First-principles data

Li₄Al₄Ti₂Nb₄WO₂₅ (P1) by r²SCAN => formation energy -2.84 eV/atom